{"compound": "the reaction HCO* → CH* + O* on Si/Ti-terminated Ti5Si3(0001)", "method": "RPBE//rev-vdW-DF2", "remark": "the program warned about an electronic state", "activation barrier relative to the adsorbed reactant [eV]": 0.42}
{"compound": "the reaction CH3* → CH2* + H* on Al/Sc-terminated Al3Sc(111) precovered with 8.6 CH3 per nm²", "system": "1.16 nm² cell", "method": "r2SCAN+rVV10//rev-vdW-DF2", "remark": "the same calculation in rev-vdW-DF2 missed its lab check on clean surfaces' barriers", "activation barrier relative to the adsorbed reactant [eV]": 1.24, "activation energy of the reverse reaction from the separately adsorbed products [eV]": 1.22, "ΔΔE_TS (covered − clean, each vs. gas phase) [eV]": 0.90}